formula	symmetry	case	theory	result
rhombohedral AgBr3(11-20) slab	R-3m	6.3 Å film	hybrid DFT (HSE06)	surface energy 0.1 J/m²
hexagonal Y3RhAl3Sn2(10-10) slab	P-62m	18.6 Å film	SevenNet-0 (machine-learned potential)	surface energy 0.9 J/m²
trigonal CsYMnBr6	P312	-	HISS	largest spin moment on one atom 4.713 μB
Nb3Mo3AgAl	R3	Re substituting for Mo, 8.33% Re	DFT-PBEsol	density of states within about 0.4 eV of the Fermi level 1.007 states/eV per atom
tetragonal Ba4CaF10(101) slab	I4/m	10.2 Å film	hybrid DFT (HSE06)	electron affinity 1.0 eV
W2Mo2S5Te3	P3m1	-	rVV10	calculated gap between filled and empty levels 0.018 eV
monoclinic GeSi2N4	Pm	-	DFT-PBEsol	volume 11 Å³ per atom
cubic LaAgZn2(110) slab	Fm-3m	9.7 Å film	DFT-PBEsol	surface energy 1.0 J/m²